compound; symmetry; theory; remark; formation energy referenced to the P6222 phases of SiO2 and GeO2 [meV atom⁻¹]
Si2GeO6; C222, No. 21; r2SCAN; doubtful: the cell and its end members may not have kept one structure; 3.657